Simulation summary

1. amorphous SiO2 with a surface OH density of 4.1 nm⁻², C atom (in a molecule with no bond to the surface; bonded to H and 2 N) of intact adsorbed imidazole, coverage 0.69 per nm²: r²SCAN+rVV10 (remark: one small patch, and a learned potential made the glass; the surface is metastable, as it has a lower form) carbon–hydrogen bond length 1.08 Å, d_min(C–N) 1.32 Å, longest C–N bond length 1.35 Å, vertical offset Δz from the highest non-H atom of the pre-adsorption surface -0.7 Å